| Compound | System | Method | Minimum O-Cu distance between adsorbate O and surface Cu [Å] |
|---|---|---|---|
| GaMe2(OiPr) adsorbed on bare Cu(111) | undissociated, 0.67 molecules/nm² | vdW-DF2 | 2.07 |